First-principles data

Q: What does r²SCAN+U give for the (111) surface of CoTcAs2O6 (space group C2/c) (on: cation)?
A: The adsorption energy of CO on a metal or metalloid ion is -0.76 eV and the adsorption energy of H2O on a metal or metalloid ion is -1.02 eV.